Simulation summary

1. the reaction Mo((CH3)3CN)2(N(CH3)2)2* → Mo((CH3)3CN)2(N(CH3)2)* + N(CH3)2* on Mo/N-terminated β-Mo2N(001): optB88-vdW//rev-vdW-DF2 (remark: the same calculation in rev-vdW-DF2 missed its lab check; the program warned about an electronic state) reaction barrier measured from the adsorbed reactant 0.78 eV, transition-state energy relative to the gas-phase reactant -4.80 eV
2. the reaction NH2* → NH* + H* on Si-terminated PtSi(011) (axes b < a < c): rev-vdW-DF2 (remark: this method missed its lab check) reaction barrier measured from the adsorbed reactant 1.89 eV
3. CH3CH(CH3)OH(ads) → CH3C(CH3)OH(ads) + H(ads) on Rh(111) at a CO precoverage of 9.9 nm⁻², 1.01 nm² cell: r2SCAN+rVV10//rev-vdW-DF2 (remark: the same calculation in rev-vdW-DF2 missed its lab check on clean surfaces' barriers; the barrier may be too low, as DFT didn't follow the whole path; the slab's lower magnetic state isn't used) reaction barrier measured from the adsorbed reactant 0.76 eV
4. reaction Al(acac)(CH3)* → Al(acac)* + CH3* on Ru(0001), acac: acetylacetonate: rev-vdW-DF2 (remark: this method missed its lab check) reaction barrier measured from the adsorbed reactant 0.86 eV
5. bond scission of adsorbed SiI3 that gives SiI2* and I* on copper (111): RPBE//rev-vdW-DF2 (remark: the path may rise further; only an estimate, as no saddle converged; further bonds break past the saddle; the top lies below the separated reactants or products) reaction barrier measured from the adsorbed reactant -0.01 eV
6. the reaction Mo(CO)6* → Mo(CO)5* + CO* on Mo(110) precovered with 4.6 O per nm², 1.75 nm² cell: optB88-vdW//rev-vdW-DF2 (remark: the same calculation in rev-vdW-DF2 missed its lab check on clean surfaces' barriers) reaction barrier measured from the adsorbed reactant 0.33 eV, transition-state energy relative to the gas-phase reactant -3.60 eV, transition-state energy relative to that on the clean surface, both referenced to the gas phase 0.77 eV
7. reaction Al(CH3CH(CH2)CH3)(Me-amd)* → Al(CH3CH(CH2)CH3)* + Me-amd* on Al-terminated θ-CuAl2(001), Me-amd: N,N'-dimethylacetamidinate: rev-vdW-DF2 (remark: this method missed its lab check; the saddle has no imaginary mode on a rigid slab; DFT didn't follow the whole path) reaction barrier measured from the adsorbed reactant 0.88 eV
8. AlH(CH3)2Cl(a) → AlH(CH3)Cl(a) + CH3(a), NiAl(110), Al/Ni termination: rev-vdW-DF2 (remark: this method missed its lab check; an earlier saddle may be higher) reaction barrier measured from the adsorbed reactant 0.40 eV
9. the reaction SiCl2OC(CH3)(CHC(CH3)(O))* → acac* + SiCl2* on Si-terminated NiSi2(111), acac: acetylacetonate: RPBE//rev-vdW-DF2 reaction barrier measured from the adsorbed reactant 1.27 eV
10. the reaction Al(CH3)* → Al* + CH3* on Al-terminated Al3Ta(110): rev-vdW-DF2 (remark: this method missed its lab check) reaction barrier measured from the adsorbed reactant 0.55 eV
11. bond cleavage in C2H5* to yield CH3* and CH2* on the Si-terminated TiSi(210) slab (bulk cell with b < c < a): RPBE//rev-vdW-DF2 reaction barrier measured from the adsorbed reactant 1.65 eV
12. AlH(CH2CHCH2)(a) → AlH(a) + CH2CHCH2(a), IrAl(110), Al/Ir termination: optB88-vdW//rev-vdW-DF2 (remark: the same calculation in rev-vdW-DF2 missed its lab check) reaction barrier measured from the adsorbed reactant 0.49 eV
13. decomposition CH3CHCH* → CH3CCH* + H* over MnP-structured RhSi (011), Si termination, axes b < a < c: r2SCAN+rVV10//rev-vdW-DF2 (remark: the same calculation in rev-vdW-DF2 missed its lab check) reaction barrier measured from the adsorbed reactant 1.07 eV
14. SiClF* dissociation to SiF* + Cl* on Ni-terminated δ-Ni2Si(100) (cell axes ordered b < a < c): rev-vdW-DF2 (remark: this method missed its lab check) reaction barrier measured from the adsorbed reactant 0.15 eV
15. loss of one Cl atom from adsorbed SiCl2 to the surface, forming SiCl* and Cl*, on Si-terminated MoSi2(112) in the tetragonal phase: r2SCAN+rVV10//rev-vdW-DF2 (remark: the same calculation in rev-vdW-DF2 missed its lab check) reaction barrier measured from the adsorbed reactant 0.37 eV, transition-state energy relative to the gas-phase reactant -2.14 eV
16. COOH* dissociation to CO2* + H* on Si-terminated IrSi(011) (cell axes ordered b < a < c): RPBE//rev-vdW-DF2 reaction barrier measured from the adsorbed reactant 0.79 eV